orthorhombic platinum silicide (001) surface (No. 62), 8.9 Å film by rev-vdW-DF2 (remark: doubtful: it includes the strain energy of another functional's geometry) => γ_surf 1.73 J/m²
MnFeNi2 (100) surface (No. 119), 5.2 Å film by MACE-MPA-0 (machine-learned potential) (remark: not the ground state) => γ_surf 2.20 J/m²
tetra-auricupride (AuCu), (110)-oriented surface, 10.0 Å film by MACE-MPA-0 (machine-learned potential) => γ_surf 1.00 J/m²
Pb2STe (11-20) surface (No. 166), 8.9 Å film by PBEsol (remark: doubtful: it includes the strain energy of another functional's geometry) => γ_surf 0.33 J/m²
MgZn3O4 (010) surface (No. 8), 6.5 Å film by r2SCAN (remark: doubtful: it includes the strain energy of another functional's geometry) => γ_surf 1.26 J/m²
half-Heusler VFeSb (110) surface, 10.2 Å film by WC (remark: doubtful: it includes the strain energy of another functional's geometry) => γ_surf 2.18 J/m²
orthorhombic magnesium silicon nitride (100) surface (No. 33), 8.0 Å film by CHGNet 0.3.0+D3(BJ) (machine-learned potential) => γ_surf 1.97 J/m²
rock-salt hafnium carbide (001) surface, 18.6 Å film by RPBE (remark: doubtful: it includes the strain energy of another functional's geometry) => γ_surf 1.63 J/m²; vs expt.: HfC (phase not stated): mean surface energy 1.825 J/m² (1773 K, multiphase equilibrium)
B3 beryllium telluride (110) surface, 6.0 Å film by LAK (remark: doubtful: it includes the strain energy of another functional's geometry) => γ_surf 0.46 J/m²
β-germanium nitride (0001) surface, 7.8 Å film by PET-MAD-S 1.6 (machine-learned potential) => γ_surf 2.27 J/m²
Mg5S3Se2 (11-20) surface (No. 160), 6.2 Å film by rSCAN (remark: doubtful: it includes the strain energy of another functional's geometry) => γ_surf 0.60 J/m²
Ti2HfCN2 (110) surface (No. 139), 4.4 Å film by PBE => γ_surf 1.40 J/m²
Al2NP (11-20) surface (No. 156), 15.7 Å film by MACE-MPA-0 (machine-learned potential) => γ_surf 0.43 J/m²
zircon (ZrSiO4), (110)-oriented surface, 9.3 Å film by PBEsol (remark: doubtful: it includes the strain energy of another functional's geometry) => γ_surf 1.41 J/m²
h-BN-type magnesium oxide (10-10) surface, 12.2 Å film by MACE-MPA-0 (machine-learned potential) => γ_surf 1.02 J/m²; vs expt.: MgO (Fm-3m): mean surface energy 1.04 J/m² (total surface energy, extrapolated to 0 K, heat of solution)
fluorite calcium fluoride (111) surface, 12.5 Å film by PBEsol => γ_surf 0.41 J/m²; vs expt.: surface energy 0.45 J/m² (fluorite, single crystal, (111) face, cleavage)